Computed values

When MgCd2SSe2 (Imm2) is calculated with MACE-MPA-0 (machine-learned potential), the compression modulus is 44 GPa.